La<sub>2</sub>Pt (space group #62) / r²SCAN / net moment 0.00 μB per atom
B2 ZrPd (space group #221) / PBE / volume 18.8 Å³ per atom